| compound | symmetry | system | method | remark | result |
|---|---|---|---|---|---|
| gas-phase ion-pair dissociation e⁻ + ZrF4(AsH3) → ZrF3(AsH3)⁺ + F⁻ + e⁻ | - | - | PBE0-D3(BJ)//ωB97X-D3(BJ) | not checked against measurements | reaction threshold energy from thermochemistry at 0 K 9.57 eV |
| first intermediate of Si-N bond cleavage by HF2⁻ in the silicon nitride cluster model Si(NH2)3-NHSiF3 in aqueous solution | - | 3 further explicit waters, etchant at 1 mol/L, associative path; at this point: adduct | B3LYP-D4/C-PCM | - | Si–N_LG distance (LG: leaving group) 1.768 angstrom; new Si–F bond length 1.742 angstrom; bond angle between the newly attached and departing groups 88 ° |
| dissociative ionization of gaseous ZrCl4(AsH3) into ZrCl3(AsH3) + Cl⁺ + 2 e⁻ by electron impact | - | - | ωB97M-V//ωB97X-D3(BJ) | not checked against measurements | reaction threshold energy from thermochemistry at 0 K 17.68 eV |
| ZrCo6Ge6 | P6/mmm | structure optimized with r2SCAN | PBEsol + Boltzmann transport with a constant relaxation time | the same calculation in r2SCAN missed its lab check on Hall coefficients for a constant mean free path; so anisotropic that a polycrystal's value can lie far from the mean | ordinary Hall effect (OHE) coefficient in a weak a-axis magnetic field at 295 K (negative for electrons) 2.19 ×10⁻¹⁰ m³/C; initial slope dρ_H/dB of the ordinary Hall resistivity at 295 K for B ∥ c (negative if electron-like) 5.91 ×10⁻¹⁰ m³/C; ordinary Hall effect (OHE) coefficient averaged over orientations at 295 K (weak field, negative for electrons) 3.43 ×10⁻¹⁰ m³/C |
| surface reaction Al(CH3CH(CH2)CH3)2I(ads) → Al(CH3CH(CH2)CH3)I(ads) + CH3CH(CH2)CH3(ads) on Al3Ti(110) with Al termination | - | - | r²SCAN+rVV10//rev-vdW-DF2 | the same calculation in rev-vdW-DF2 missed its lab check; no saddle, as the path falls straight to the products; the top lies below the separated reactants or products | proposed-path barrier height above the adsorbed initial state -0.05 eV; energy of the highest point on the proposed path relative to the gas-phase reactant -1.63 eV |
| (CH3)3CN* + O* → CH3C(CH2)(CH3)N* + OH* on Mo(321) | - | - | rev-vdW-DF2 | - | d_TS(C-H), breaking bond 1.46 angstrom; forming H-O bond distance at the TS 1.26 angstrom; ν_imag of the transition state (magnitude, slab frozen) 1426 cm-1; net charge on the adsorbate at the saddle point (Bader partitioning) -1.96 e; E_ZPE(TS) − E_ZPE(IS) -0.16 eV |
| amorphous mixed oxide of indium, gallium and zinc in the atomic proportions 10:1:1 | - | In atom (bonded to 5 O at 2.08 to 2.23 Å) (the lower in coupling of 2 such), quenched, defect-free, sample ID 4 | LAK on r²SCAN geometries | such values missed their lab check, which had only other elements; a learned potential made the glass | nuclear quadrupole interaction constant C_Q(¹¹⁵In) -178 MHz |
| reaction in water with HCl and Mo(O)2(OH)(OMo(O)2(OH)) as reactants and Mo(O)2Cl(OH) and Mo(O)2(OH)2 as products | - | solutes in molecular (undissociated) form, 1 M in pure water, implicit solvation only | DLPNO-CCSD(T)/CBS//B3LYP-D4 plus ωB97M-V/SMD solvation | checked against only a few measurements | reaction Gibbs energy Δ_rG at 25 °C -7.6 kJ/mol |
| Al_Ti in the TiN(001)/m-ZrO2(010)/TiN(001) stack with 5.5 excess O per nm² | - | N = 9.2×10¹³ cm⁻², 1.0 Å from the electrode's outermost plane at interface 1, site with 5 N and 1 O bonds | r²SCAN | one site in one model; the defect moves or rebonds away from this site; not checked against measurements | E_form at the electrode's E_F, chemical potentials from fcc Al and hcp Ti 1.54 eV |
| amorphous mixed oxide of indium, gallium and zinc in the atomic proportions 2:1:3 | - | O atom (bonded to 3 In and 1 Ga; 3.51 Å from the defect) at an O vacancy (charge +2; the missing O was bonded to 1 In and 2 Zn; nearest metals Zn at 2.2 Å, Zn at 2.3 Å, In at 2.4 Å, Zn at 3.1 Å and In at 3.1 Å) | r²SCAN | such values missed their lab check; a learned potential made the glass | C_Q (e²qQ/h) of ¹⁷O -2.71 MHz; η_Q 0.36 |
| P-doped amorphous SiO2 (PSG) with eight Si atoms for every P atom (simulation cell Si32P4O74) | - | reaction P-O + H2O → P-OH + H-O of one molecule with one P-O bond, one representative 1.54 Å P–O bond in a 157° P–O–Si linkage, with 4 O ligands on the attacked P and 1 P and 1 Si on the leaving O | transition-state theory on r²SCAN+rVV10 | not checked against measurements; the glass is a bond-switching model; other bonds change too; the highest of 2 saddles; the H passes by way of another atom; a higher saddle may lie on the way; no tunnelling or back reaction | base-10 logarithm of the per-bond reaction rate in s⁻¹ under equilibrium with the gas phase (p = 1 bar, T = 400 °C) -4.9; base-10 logarithm of the per-bond reaction rate in s⁻¹ under equilibrium with the gas phase (p = 1 bar, T = 900 °C) -0.7 |
| amorphous mixed oxide of indium, gallium and zinc in the atomic proportions 5:1:6 | - | In atom (neighbours O at 2.08, 2.10, 2.18 and 2.35 Å; H at 1.78 Å; nearest metal Zn at 3.07 Å; 1.78 Å from the defect) at an O vacancy holding one H (charge 0; as H on metal; the missing O was bonded to 2 In and 2 Zn; nearest metals In at 2.0 Å, Zn at 2.0 Å, In at 2.2 Å, Zn at 2.7 Å and Ga at 3.6 Å) | LAK on r²SCAN geometries | not checked against measurements; a learned potential made the glass; the isotropic part lacks core polarization; this form is never the stable one in HSE06 | Fermi contact term for ¹¹⁵In -130 MHz; A_min(¹¹⁵In) (hyperfine principal value of smallest magnitude) -113 MHz; ¹¹⁵In hyperfine coupling tensor principal component (intermediate in magnitude) -136 MHz; largest-magnitude principal value of the ¹¹⁵In hyperfine tensor -141 MHz |
| pyrrolidine adsorbed on bare Cu(111) | - | coverage 1.14 per nm², intact | r²SCAN+rVV10 | this method missed its lab check | ΔE_ads (negative means binding) -1.24 eV |
| HfF4 (100) | - | reaction HfH* + 3 F* → Hf vacancy + HfHF3(g) at a top Hf atom (originally bonded to 6 F), 1.52 nm² supercell | ωB97M-V//r²SCAN+rVV10 | not checked against measurements | etch product desorption energy 3.41 eV |
| N in place of one Ru atom in the top plane of the Ru(10-11) surface | - | N relaxes off the site | RPBE on rescaled rev-vdW-DF2 geometries | the same calculation in rev-vdW-DF2 missed its lab check on pure metals | substitutional impurity formation energy (μ_N set by gaseous NH3 minus 3/2 H2, μ_Ru by bulk solid Ru) 1.24 eV; seg. energy (ref. like site at depth 4.4 Å, negative favors this site) -3.05 eV |
| gas-phase silylation reaction RhCl(CO)2 + SiH2Cl2 → Rh(SiHCl2)(CO)2 + HCl | - | - | PBE0-D3(BJ)//ωB97X-D3(BJ) | not checked against measurements; a lower saddle may exist | enthalpy change at 298 K from the separated reactants to the singlet activated complex of step 1 of 2 -44.0 kJ/mol |